First-principles data

## Ca2CuO3 (dicalcium cuprate) in Immm
RPBE results
formation energy: -2.00 eV/atom

## MgS (magnesium monosulfide) in F-43m, on the r2SCAN structure
HSE06 with spin-orbit coupling results
calculated least direct gap: 4.50 eV